CuCl adsorbed on θ-CuAl<sub>2</sub>(101) (Al/Cu-terminated) | r²SCAN+rVV10//rev-vdW-DF2 (remark: the same calculation in rev-vdW-DF2 missed its lab check on binding energies) | adsorption free energy in the harmonic approximation at 200 °C and 10 Pa -2.82 eV | adsorption free energy in the harmonic approximation at 300 °C and 10 Pa -2.58 eV | adsorption free energy in the harmonic approximation at 400 °C and 10 Pa -2.35 eV